Computed values

When O bound to the Al vacancy in Al₂Au in Fm-3m (O with 3 Al neighbors, one Au vacates its site to form the antisite Au_Al) is calculated with PBEsol on rescaled r2SCAN geometries (remark: not checked against measurements), the ZPE-uncorrected E_bind(O_i–vacancy) with attraction taken as positive is 1.16 eV and the O–vacancy binding energy (relative to interstitial O, positive for attraction, with r2SCAN ZPE correction) is 1.16 eV. We ran r2SCAN + Boltzmann transport with a constant mean free path on cubic As₂Ni (r2SCAN-relaxed structure) (remark: this method missed its lab check) and found that its initial slope dρ_H/dB of the ordinary Hall resistivity at 295 K (negative if electron-like) is 16.5 ×10⁻¹⁰ m³/C.